DFT (PBEsol) run on monoclinic Ca3HfSb6Zr2 (space group Cm) finished: formation energy per atom = -0.76 eV per atom
HSE06 hybrid DFT run on hexagonal CGeV2 (space group P6_3/mmc) (remark: without LO-TO splitting) finished: maximum zone-center phonon frequency (no LO-TO splitting) = 673 cm-1
DFT (PBEsol) run on Cd5ZnS4Se2 (space group Cm) (remark: doubtful) finished: static dielectric constant κ = 10.1
DFT-LDA run on cubic F6NaRb2Zn (space group Fm-3m) (remark: doubtful: the average over energy may be far from the value at the Fermi level itself, and can even change the other way) finished: electronic density of states near the Fermi level (within about 0.2 eV) = 0.852 states/eV per atom
PET-OMAD-S+D3(BJ) (machine-learned potential) run on trigonal S3SiTl (space group P-31m), +0.5% equibiaxial strain in (0001) finished: atomic volume = 20.9 Å³ per atom
HISS+SOC run on rhombohedral AsMgSbSn (space group R3m) finished: calculated min. direct gap = 0.699 eV
PET-MAD-S 1.6 (machine-learned potential) run on tetragonal GeN4SiZn2 (space group I-4) finished: Voigt–Reuss–Hill shear modulus = 111.1 GPa, Hill-averaged Young's modulus = 279.3 GPa, elastic stiffness c11 = 283.8 GPa, elastic stiffness c12 = 140.2 GPa, elastic stiffness c13 = 151.4 GPa, elastic stiffness c33 = 271.8 GPa
rMS-RPBEl run on monoclinic O2S4SrTa2 (space group C2) finished: atomic volume = 21.7 Å³ per atom
HSE06 hybrid DFT run on rhombohedral Al5Nb (space group R-3c) (remark: doubtful: it includes the strain energy of another functional's geometry) finished: formation energy per atom = -0.29 eV per atom
DFT (PBEsol) run on LaPtSbO6 (space group P312), +1.6% biaxial strain in the (0001) plane, other dimensions held finished: strain energy E_s = 8.221 meV per atom, direction-averaged in-plane stress σ_ip (positive for tension) = 5.767 GPa
r2SCAN meta-GGA run on orthorhombic Si8TaW3 (space group Pmmm) finished: formation energy per atom = -0.33 eV per atom
MGGAC run on trigonal BaO6Ru2 (space group P-31m) finished: electronic density of states near the Fermi level (within about 0.2 eV) = 0.616 states/eV per atom
DFT (PBEsol) run on tetragonal Be4CdTe5 (space group I-4m2) finished: static dielectric constant κ = 9.5
r2SCAN+D4 run on orthorhombic Bi4S3Te3 (space group Pmn2_1) finished: harmonic average of the effective mass of holes over crystal directions = 0.649 mₑ
DFT (PBEsol) run on CaMg2Al2 (space group I4/mmm) finished: atomic volume = 23.6 Å³ per atom
r2SCAN+D3(BJ) run on Sn4HfS4Se6 (space group P3m1), on the lattice of Sn4GeS4Se6 (remark: without LO-TO splitting) finished: maximum zone-center phonon frequency (no LO-TO splitting) = 339 cm-1
HSE06 hybrid DFT run on monoclinic CdHg4S2SeTe2 (space group Cm) finished: ΔE_mix vs. Cm CdHg4Se3Te2 and Cm CdHg4S3Te2 = -0.718 meV per atom
HSEsol run on orthorhombic H4PdSr (space group Immm), [001], [100] shear strain component = +4.5% finished: calculated min. direct gap = 3.154 eV, strain energy E_s = 0.845 meV per atom, shear stress component = 0.505 GPa
HSE06 hybrid DFT run on rhombohedral Cd2HgMg2Te5 (space group R3m), -3.6% equibiaxial strain in (0001) finished: lowest optical phonon frequency at Γ (imaginary shown as negative) = 18.47 cm-1
DFT (PBEsol) run on orthorhombic CuSbTe (space group Pmn2_1) finished: atomic volume = 23.2 Å³ per atom
PET-OMat-S (machine-learned potential) run on triclinic AlGaIn2Se6 (space group P1) finished: atomic volume = 28.8 Å³ per atom
r2SCAN meta-GGA run on rhombohedral Al2As3Ga (space group R3) finished: density ρ = 4.220 g/cm^3, mean nearest-neighbor separation = 2.455 Å, unit-cell parameter a = 6.931 Å, c = 19.77 Å, As-site bond length averaged over the 4 nearest neighbours = 2.458 Å
r2SCAN meta-GGA run on InGaAlBAs4 (space group I-4) (remark: doubtful) finished: CBM effective mass = 0.23 mₑ
DFT (PBEsol) run on SrCaZnGa (space group F-43m), on the lattice of SrCaMgGa finished: electronic density of states near the Fermi level (within about 0.2 eV) = 0.679 states/eV per atom, unscreened plasma energy averaged over polarisation directions = 4.789 eV, product of resistivity and electron mean free path, averaged over directions = 13.45 10⁻¹⁶ Ω m²